First-principles data

## Mg2Sc2Zr6C3N7 (Cmmm, #65)
r²SCAN results
300 K resistivity of 8-nm-wide square nanowires calculated with the r²SCAN functional: 47.1 micro-ohm cm

## YAlGeTe (P-3m1)
r²SCAN results
300 K resistivity of 8-nm-wide square nanowires calculated with the r²SCAN functional: 169.9 micro-ohm cm

## HfZrC (F-43m, #216)
r²SCAN results
300 K resistivity of 8-nm-wide square nanowires calculated with the r²SCAN functional: 44.8 micro-ohm cm